Simulation summary

According to DFT-LDA, Hf-substituted perovskite CaTiO3 (6 Hf on Ti sites per 8 formula units) (single quasirandom atomic arrangement, relaxed to σij = 0) (remark: not checked against measurements) has a ΔE vs. 0.25 CaTiO3 (perovskite) + 0.75 CaHfO3 (perovskite) of 55.8 meV per formula unit.